rev-vdW-DF2 run on Hf2ZrCN2 (space group P3m1), +3% uniaxial strain along [11-20] finished: volume per atom = 12.1 A^3/atom